[DFT-HSE06] NdZnAsO (P4/nmm): Seebeck coefficient along a at zero doping and T = 900 K = -163 μV/K, intrinsic Seebeck coefficient along the c axis at 900 K = -440 μV/K
[HSE06 + SOC] Y3WB7 (Cmcm): Seebeck coefficient along a at zero doping and T = 300 K = -33 μV/K, Seebeck coefficient along a at zero doping and T = 600 K = -18 μV/K, Seebeck coefficient along a at zero doping and T = 900 K = -15 μV/K, intrinsic b-axis thermopower at 300 K = -17 μV/K, intrinsic b-axis thermopower at 600 K = -8 μV/K, intrinsic b-axis thermopower at 900 K = -10 μV/K